Calculated properties

One impact of a neutral 50 eV Ar atom on clean Cu(111) (incidence along the surface normal, lateral distance 0.71 Å to one Cu at the top and 1.90 Å to another Cu at the top, slab temperature 0 K) was studied in r2SCAN+rVV10 on r2SCAN geometries (remark: not checked against measurements; one trajectory, not a mean), where its lasting energy change (of the relaxed slab and whatever left it, at rest, over the untouched slab and the free projectile) equals 1.89 eV.
One impact of a neutral 50 eV Ar atom on molybdenum (110) with 0.5 monolayer of adsorbed oxygen in threefold hollow sites, forming a (2×1) superstructure (impinging along the normal 0.1 Å from the top atom (O), path 0.10 Å from O raised 1.1 Å above the top and 1.65 Å from Mo at the top, 0 K substrate) was studied in PBEsol on r2SCAN geometries (remark: not checked against measurements; one trajectory, not a mean), where its lasting energy change (of the relaxed slab and whatever left it, at rest, over the untouched slab and the free projectile) equals 3.91 eV.
Within RPBE on r2SCAN geometries, one impact of a neutral 25 eV He atom on rearranged form of amorphous Si3N4 with F and NH (incident along the normal, aimed at a point 0.1 Å from the highest Si atom, on a line that passes 0.69 Å from F 0.6 Å above the top and 0.10 Å from Si 0.8 Å below the top, slab at 0 K) (remark: not checked against measurements; one trajectory, not a mean; a learned potential made the glass) is found to have a lasting energy change (of the relaxed slab and whatever left it, at rest, over the untouched slab and the free projectile) of 2.50 eV.
One impact of a neutral 5 eV F atom on amorphous SiO2 (1.4 free OH nm⁻²) (incident along the normal, aimed at a point 0.1 Å from the highest Si atom, on a line that passes 1.28 Å from O at the top and 1.96 Å from H 0.1 Å above the top, slab at 0 K) was studied in r2SCAN (remark: not checked against measurements; one trajectory, not a mean; a learned potential made the glass), where its lasting energy change (of the relaxed slab holding the F and whatever left it, at rest, over the untouched slab and the free projectile) equals -1.21 eV.
One impact of a neutral 25 eV He atom on initially adsorbate-free p(2×2) asymmetric-dimer Si(100) slab with F added at an areal density of 13.5 nm⁻² (incident along the surface normal, on a trajectory passing 0.72 Å from the F atom 1.0 Å above the top and 1.81 Å from the Si atom 0.2 Å below the top, substrate at 0 K) was studied in PBEsol on r2SCAN geometries (remark: not checked against measurements; one trajectory, not a mean; too near zero to tell its sign), where its lasting energy change (of the relaxed slab and whatever left it, at rest, over the untouched slab and the free projectile) equals 0.15 eV.
One impact of a neutral 25 eV He atom on bare W(100) (incident along the normal, on a line that passes 1.21 Å from W at the top and 1.58 Å from W at the top, slab at 0 K) was studied in r2SCAN (remark: not checked against measurements; the slab is thin for this impact; one trajectory, not a mean), where its lasting energy change (of the relaxed slab holding the He and whatever left it, at rest, over the untouched slab and the free projectile) equals 5.82 eV.
One impact of a neutral 25 eV Ar atom on rearranged form of amorphous Al2O3 with F (incident along the normal, aimed at a point 0.1 Å from the highest atom, which is F, on a line that passes 0.07 Å from F 1.3 Å above the top and 0.98 Å from Al at the top, slab at 0 K) was studied in r2SCAN+rVV10 on r2SCAN geometries (remark: not checked against measurements; one trajectory, not a mean; a learned potential made the glass), where its lasting energy change (of the relaxed slab and whatever left it, at rest, over the untouched slab and the free projectile) equals 1.59 eV.